Computed values

We ran r2SCAN on the Cu_Pt defect (4-fold site) in orthorhombic Y2Pt3ZnGa4 in C222 (sublattice concentration 1/9) and found that its a is 5.844 Å, its unit-cell parameter b is 5.866 Å, its c-axis lattice parameter is 10.64 Å, its average distance from the dopant site to its 4 nearest neighbors is 2.476 Å and its relative variation of the volume per atom is -0.513 %. When the Au_Pd defect in monoclinic La3Pd2Ni7 in C2/m (sublattice concentration 1/6) is calculated with r2SCAN, the a is 8.860 Å, the unit-cell parameter b is 5.114 Å, the c-axis lattice parameter is 8.986 Å, the average distance from the dopant site to its 12 nearest neighbors is 2.811 Å and the relative variation of the volume per atom is 0.584 %. We ran r2SCAN on cubic Co4GaSe8 in F-43m and found that its a is 10.05 Å, its calculated density is 6.129 g/cc, its avg. NN distance r_NN is 2.369 Å and its shortest interatomic contact is 2.340 Å. We ran PBEsol on the Ti_Ca defect (next to 12 Al, 3 Ba and 1 Ca) in trigonal ordered Ba0.25Ca0.75Al2 in P3m1 (sublattice concentration 1/9) and found that its a is 5.678 Å, its c-axis lattice parameter is 9.218 Å, its average distance from the dopant site to its 16 nearest neighbors is 3.318 Å and its relative variation of the volume per atom is -2.166 %. When the Fe_Co defect in tetragonal Co2HfSi2 in I4/mmm (sublattice concentration 1/10) is calculated with r2SCAN, the a is 3.712 Å, the c-axis lattice parameter is 9.504 Å, the average distance from the dopant site to its 4 nearest neighbors is 2.208 Å and the relative variation of the volume per atom is 0.215 %. When trigonal Cd5ZnSe3Te3 in P3m1 is calculated with HSE06, the a is 4.439 Å and the c-axis lattice parameter is 21.84 Å. We ran r2SCAN on In8P5As2Sb in Amm2 and found that its a is 8.542 Å, its unit-cell parameter b is 8.538 Å and its c-axis lattice parameter is 12.07 Å. We ran r2SCAN on the Sc_Ca defect in tetragonal CaZnPtGe2 in I-4m2 (sublattice concentration 1/5) and found that its a is 4.128 Å, its c-axis lattice parameter is 10.68 Å, its average distance from the dopant site to its 16 nearest neighbors is 3.256 Å and its relative variation of the volume per atom is -1.905 %. We ran r2SCAN on tetragonal ZrNbV2Ge2 in P4mm and found that its a is 3.649 Å and its c-axis lattice parameter is 7.234 Å. When CsTaP2O8 in C2/m is calculated with HSE06, the a is 8.862 Å, the unit-cell parameter b is 5.225 Å, the c-axis lattice parameter is 9.009 Å, the calculated density is 4.013 g/cc, the avg. NN distance r_NN is 1.694 Å and the conventional-cell β is 92.16 deg. When orthorhombic ordered Cd0.6Zn0.4S0.4Te0.6 in Imm2 is calculated with HSE06, the a is 4.331 Å, the unit-cell parameter b is 4.332 Å, the c-axis lattice parameter is 30.41 Å, the calculated density is 5.327 g/cc, the avg. NN distance r_NN is 2.601 Å and the shortest interatomic contact is 2.436 Å. We ran r2SCAN on tetragonal WFeCo2 in P4/mmm and found that its a is 3.530 Å and its c-axis lattice parameter is 3.622 Å.